Simulation summary

a-SiO₂, reaction Si-O + H2O → Si-OH + H-O of one molecule with one Si-O bond, mean over 3 typical bonds by PBE0-D3(BJ) on r2SCAN+rVV10 geometries (remark: the same calculation in r2SCAN+rVV10 missed its lab check on reaction energies; a learned potential made the glass) → energy of the product minus that of the free molecule plus the empty glass 0.59 eV
splitting of SiH₃CH₃* into co-products CH₃* and SiH₃* on the (110) face of molybdenum by rev-vdW-DF2 (remark: not checked against measurements) → ΔEr (each adsorbed species calculated separately) -0.55 eV
bare Ru(0001) slab, reaction HfCl4 → HfCl3* + Cl* at a full inhibitor layer of diethyl sulfide (bound by Et2S → C2H5S* + C2H5*; 2.5 per nm²), less one molecule per cell,, 1.57 nm² cell by r2SCAN+rVV10 (remark: not checked against measurements) → reaction energy before product desorption, relative to the separated reactants -3.00 eV
the reaction CCHCO* → CHC* + CO* on Rh(111) by rev-vdW-DF2 (remark: not checked against measurements) → ΔEr (each adsorbed species calculated separately) -0.61 eV